Computed values

At the level of a mean-field microkinetic model on optB88-vdW//rev-vdW-DF2 (worse than guessing on published processes), thermal ALD of CuAl2 on Al-terminated θ-CuAl2(001) from Cu(hfac)(cod), then AlH(CH3)2 (doses: 10 Pa for 2 s then 100 Pa for 10 s, with 5 s purges, cod: 1,5-cyclooctadiene, hfac: hexafluoroacetylacetonate) (remark: this model missed its lab check; the precursor already loosens a ligand as it lands; the model has no sink for the precursor's carbon, so any that stays limits growth; some by-products' volatility is assumed; saturation is unsure, as dense layers rebuild the surface; the cycles deposit an excess of the co-reactant's metal, with solid Al2O3 favoured; the co-reactant alone keeps depositing its own metal; not yet steady) shows a net GPC (Al, 400 °C) of 460000 atoms/nm² and a net GPC (Cu, 400 °C) of 0.11 atoms/nm².
At the level of a mean-field microkinetic model on RPBE//rev-vdW-DF2 (worse than guessing on published processes), thermal ALD of NiAl on Al-terminated NiAl(100) from Ni(tmeda)Cl2, then AlCl3, then H2 (doses: 10 Pa for 2 s then 100 Pa for 10 s then 100 Pa for 10 s, with 5 s purges, tmeda: tetramethylethylenediamine) (remark: this model missed its lab check; growth from the precursor alone may be false; the precursor already loosens a ligand as it lands; the model has no sink for the precursor's carbon, so any that stays limits growth; the precursor may be bound too weakly, as this method favours another spin; self-limited growth, off the film's composition) shows a net GPC (Al, 200 °C) of 0.31 atoms/nm², a net GPC (Ni, 200 °C) of 0.76 atoms/nm², a net GPC (Al, 300 °C) of 0.49 atoms/nm², a net GPC (Ni, 300 °C) of 1.3 atoms/nm², a net GPC (Al, 400 °C) of 0.23 atoms/nm² and a net GPC (Ni, 400 °C) of 0.82 atoms/nm².
At the level of a mean-field microkinetic model on RPBE//rev-vdW-DF2 (worse than guessing on published processes), thermal ALD of CuAl on Al/Cu-terminated η2-CuAl(001) (axes b < c < a) from [CuI]3, then AlCl3, then H2 (doses: 10 Pa for 2 s then 100 Pa for 10 s then 100 Pa for 10 s, with 5 s purges) (remark: this model missed its lab check; growth may be false or begin too cold, as the functionals may put it too far downhill; growth from the precursor alone may be false; saturation is unsure, as dense layers rebuild the surface; unlimited, CVD-like growth from an endless supply of gas, off the film's composition) shows a net GPC (Al, 300 °C) of 0.00 atoms/nm², a net GPC (Cu, 300 °C) of 1.9 atoms/nm², a net GPC (Al, 400 °C) of 0.00 atoms/nm² and a net GPC (Cu, 400 °C) of 18 atoms/nm².
At the level of a mean-field microkinetic model on optB88-vdW//rev-vdW-DF2 (worse than guessing on published processes), two-step thermal ALD cycle (NiCp(NO) / Al(C$_2$H$_5$)$_3$) depositing Ni$_2$Al$_3$ on Al-terminated Ni$_2$Al$_3$(10$\bar{1}$1) (doses: 10 Pa for 2 s then 100 Pa for 10 s, with 5 s purges) (remark: this model missed its lab check; growth from the precursor alone may be false; the model has no sink for the precursor's carbon, so any that stays limits growth; no growth of Ni2Al3, with solid AlN favoured; that may be false, as this functional puts deposition too far uphill) shows a net GPC (Al, 100 °C) of 0.00 atoms/nm² and a net GPC (Ni, 100 °C) of 0.00 atoms/nm².
At the level of a mean-field microkinetic model on rev-vdW-DF2 (worse than guessing on published processes), thermal ALD of Al3Ti on Al-terminated Al3Ti(110) from Ti(N(CH3)2)2Cl2, then Al(N(CH3)2)3, then H2 (doses: 10 Pa for 2 s then 100 Pa for 10 s then 100 Pa for 10 s, with 5 s purges) (remark: this model missed its lab check; growth from the precursor alone may be false; the model has no sink for the precursor's carbon, so any that stays limits growth; saturation is unsure, as dense layers rebuild the surface; no growth of Al3Ti, with solid C favoured; that may be false, as this functional puts deposition too far uphill; the precursor alone deposits more if its residues can form a compound; not yet steady) shows a net GPC (Al, 400 °C) of 0.24 atoms/nm².
According to a mean-field microkinetic model on RPBE//rev-vdW-DF2 (worse than guessing on published processes), thermal ALD of RuAl on Al/Ru-terminated RuAl(110) from Ru(acac)2(CO)2, then Al(CH3)3 (doses: 10 Pa for 2 s then 100 Pa for 10 s, with 5 s purges, acac: acetylacetonate) (remark: this model missed its lab check; the model has no sink for the precursor's carbon, so any that stays limits growth; no growth of RuAl, with solid C favoured; that may be false, as this functional puts deposition too far uphill; not yet steady) has a net GPC (Al, 300 °C) of 0.065 atoms/nm² and a net GPC (Ru, 300 °C) of 0.00 atoms/nm².
According to a mean-field microkinetic model on RPBE//rev-vdW-DF2 (worse than guessing on published processes), thermal ALD of ZrAl3 on Al-terminated D023-ZrAl3(110) from ZrF4, then Al(CH3CH(CH2)CH3)3 (doses: 10 Pa for 2 s then 100 Pa for 10 s, with 5 s purges) (remark: this model missed its lab check; the cycles deposit an excess of the co-reactant's metal, off the film's composition; the amount may depend on the film's assumed reach; the co-reactant alone keeps depositing its own metal) has a net GPC (Al, 400 °C) of 2200 atoms/nm² and a net GPC (Zr, 400 °C) of 4.6 atoms/nm².
According to a mean-field microkinetic model on r2SCAN+rVV10//rev-vdW-DF2 (worse than guessing on published processes), thermal ALD of RhAl on Al/Rh-terminated RhAl(110) from [RhCl(PF3)2]2, then Al(CH3)2Cl, then H2 (doses: 10 Pa for 2 s then 100 Pa for 10 s then 100 Pa for 10 s, with 5 s purges) (remark: this model missed its lab check; growth from the precursor alone may be false; self-limited growth, off the film's composition, with solid Rh2P favoured) has a net GPC (Al, 100 °C) of 0.073 atoms/nm².